Calculated properties

AlO4V (Cmcm) | DFT (LDA) | volume per atom 10.4 A^3/atom